r²SCAN run on ThCo2Ge2 [I4/mmm] finished: formation energy from the elements = -0.57 eV per atom
HSE06 run on CuGePS [#160] finished: formation energy from the elements = -0.30 eV per atom
r2SCAN+rVV10 run on CaIn₂P₂ [#194] finished: formation energy from the elements = -0.77 eV per atom
r2SCAN+rVV10 run on Sc₂Rh₅P₂ [#123] finished: formation energy from the elements = -1.04 eV per atom
r2SCAN+U run on GaCrO₃ [#148] finished: formation energy from the elements = -2.26 eV per atom
r2SCANh run on strontium thiogallate [#70] finished: formation energy from the elements = -1.41 eV per atom
r²SCAN run on Sc₃GaN [#221] finished: formation energy from the elements = -1.29 eV per atom
r2SCAN+rVV10 run on Ir₂SnSb [#26] finished: formation energy from the elements = -0.27 eV per atom